Calculated properties

At the PBE0-D3(BJ)//ωB97X-D3(BJ) level, the loss of F⁻ from SeO2F on gas-phase electron attachment to leave neutral SeO2 (remark: not checked against measurements) shows an Eth (thermochemical, 0 K) of -1.29 eV.
At the HISS level, oxygen vacancy near the a-HfO2/a-InGaZnO4 interface (0.1 Å into the amorphous InGaZnO4 from interface 2, total charge +1, reaction: H in the O vacancy → the vacancy + H on a nearby anion) (remark: one path at one site in one model; not checked against measurements) shows an activation barrier in the forward direction of 1.43 eV.